Simulation summary

Crystal; Space group; Case; Theory; Remark; Formation energy [eV]
rhombohedral Cd2SSe; R3m, rhombohedral; neutral sulfur antisite on the selenium site (SSe) (site 2 of 2), 32-atom cell, μi = μi(pure element); DFT-PBEsol; -; -0.1
trigonal cadmium zinc sulfide CdZnS2; P3m1, trigonal; neutral sulfur vacancy (VS) (next to 3 Cd and 1 Zn), 36-atom cell, μi = μi(pure element); DFT-PBE; -; 1.9
Pd6AlBBi; P-6; neutral B interstitial, 27-atom cell, from the pure elements; MACE-MPA-0 (machine-learned potential); -; 0.3
hexagonal calcium copper phosphide CaCuP; P6_3/mmc, hexagonal; neutral calcium vacancy (VCa), 24-atom cell, μi = μi(pure element); LAK; doubtful: it includes the strain energy of another functional's geometry; 3.0
ReO3-type tungstic oxide; -; neutral hydrogen interstitial defect (H_i), 32-site supercell, μ_W at the W-rich limit; DFT (LDA); doubtful: it includes the strain energy of another functional's geometry; 2.2
trigonal magnesium zinc oxide Mg2ZnO3; P-3m1, trigonal; neutral oxygen vacancy (VO) (next to 6 Mg), 24-atom cell, μi = μi(pure element); SevenNet-0 (machine-learned potential); -; 7.5
trigonal GaAl2PAs2; P3m1, trigonal; neutral arsenic antisite on the aluminum site (AsAl) (next to 3 As and 1 P), 24-atom cell, μi = μi(pure element); PET-OMat-S (machine-learned potential); -; 2.3
monoclinic SnPbGe2Se4; Pm, monoclinic; neutral lead vacancy (VPb), 32-atom cell, μi = μi(pure element); PET-MAD-S 1.6 (machine-learned potential); doubtful: it includes the strain energy of another functional's geometry; 2.5
NaAlSi2O6 jadeite; -; neutral silicon vacancy (VSi), 40-atom cell, μi = μi(pure element); PET-OMat-S+D3(BJ) (machine-learned potential); -; 15.0
tetragonal hafnium titanium nitride Hf3TiN4; I4/mmm, tetragonal; neutral carbon interstitial defect (C_i), 32-atom cell, μi = μi(pure element); DFT-PBE; -; 4.2
cubic BZO; Pm-3m, cubic; neutral oxygen vacancy (VO), 40-atom cell, μi = μi(pure element); SevenNet-l3i5+D3(BJ) (machine-learned potential); -; 6.4
monoclinic Zr6CN5; P2/m, monoclinic; neutral zirconium vacancy (VZr) (site 3 of 4), 24-atom cell, μi = μi(pure element); DFT-PBEsol; -; 4.8
monoclinic hafnium zirconium titanium oxide HfZrTi2O8; Cm, monoclinic; neutral oxygen vacancy (VO) (site 2 of 8), 36-atom cell, μi = μi(pure element); DFT-PBEsol; -; 5.7
MnNiTi2O6; R3; neutral Mn vacancy, 40-atom cell, from the pure elements; revPBE; doubtful: it includes the strain energy of another functional's geometry; 2.6
triclinic In4O3Te3; P1, triclinic; neutral indium vacancy (VIn) (site 3 of 4), 30-atom cell, μi = μi(pure element); DFT-PBEsol; doubtful: it relaxed to a cell whose proportions differ from the given one's by over 8%; 2.3
orthorhombic hafnium zirconium oxide Hf3ZrO8; Amm2, orthorhombic; neutral oxygen vacancy (VO) (site 5 of 6), 24-atom cell, μi = μi(pure element); DFT-PBEsol; -; 6.2
rhombohedral lanthanum oxide fluoride; R-3m, rhombohedral; neutral fluorine vacancy (VF), 24-atom cell, μi = μi(pure element); DFT-r2SCAN; -; 6.7
HgZnSe2; R3m; neutral Hg-on-Zn antisite, 28-atom cell, from the pure elements; DFT-r2SCAN; -; 1.1
trigonal MoSiC2; P3m1, trigonal; neutral molybdenum vacancy (VMo) (site 2 of 2), 32-atom cell, μi = μi(pure element); PET-OMAD-S (machine-learned potential); -; 3.5
trigonal scandium copper aluminum oxide ScCu2AlO4; P-3m1, trigonal; neutral oxygen vacancy (VO) (next to 3 Al and 1 Cu), 32-atom cell, μi = μi(pure element); DFT-r2SCAN; -; 5.9
Ba2ScTaO6; P4/mmm; neutral Ba vacancy, 30-atom cell, from the pure elements; DFT-PBEsol; doubtful; 8.5
orthorhombic zinc cadmium arsenide Zn3CdAs8; C222, orthorhombic; neutral zinc vacancy (VZn) (site 2 of 2), 24-atom cell, μi = μi(pure element); PBE+D3(BJ); doubtful: it includes the strain energy of another functional's geometry; 2.0
tetragonal K3BaSe2Cl; P4/mmm, tetragonal; neutral interstitial potassium (K_i), 28-atom cell, μi = μi(pure element); AM05; doubtful: it includes the strain energy of another functional's geometry; 1.2
rhombohedral zirconium titanium nitride ZrTiN2; R-3m, rhombohedral; neutral titanium vacancy (VTi), 32-atom cell, μi = μi(pure element); DFT-PBE; -; 3.5
rhombohedral Zr6CN3; R3, rhombohedral; neutral nitrogen vacancy (VN) (site 2 of 3), 30-atom cell, μi = μi(pure element); PET-OMat-S (machine-learned potential); -; 3.7
tetragonal HfPdBi intermetallic; I4mm, tetragonal; neutral bismuth antisite on the hafnium site (BiHf), 27-atom cell, μi = μi(pure element); DFT-PBEsol; doubtful: it includes the strain energy of another functional's geometry; 1.2
ZrP; Fm-3m; neutral Zr vacancy, 32-atom cell, P-rich; BLYP; doubtful: it includes the strain energy of another functional's geometry; -0.5
tetragonal Mo2CuAl5 intermetallic; P4/mmm, tetragonal; neutral aluminum vacancy (VAl) (next to 6 Al, 2 Cu and 4 Mo), 32-atom cell, μi = μi(pure element); LAK; doubtful: it includes the strain energy of another functional's geometry; 3.3
trigonal Ga2AlP2As; P3m1, trigonal; neutral interstitial gallium (Ga_i), 24-atom cell, μi = μi(pure element); DFT-PBEsol; doubtful; 3.0
trigonal indium gallium nitride InGaN2; P3m1, trigonal; neutral nitrogen vacancy (VN) (next to 1 Ga and 3 In), 36-atom cell, μi = μi(pure element); PET-MAD-S 1.6 (machine-learned potential); -; 0.9
hexagonal molybdenum(IV) telluride; -; neutral hydrogen interstitial defect (H_i), 24-site supercell, μ_Te at the Te-rich limit; DFT-r2SCAN; doubtful: it includes the strain energy of another functional's geometry; 0.8
monoclinic Ge2BiSb3Te8; Pm, monoclinic; neutral tellurium vacancy (VTe) (site 8 of 8), 28-atom cell, μi = μi(pure element); MACE-MPA-0 (machine-learned potential); doubtful: it includes the strain energy of another functional's geometry; 1.3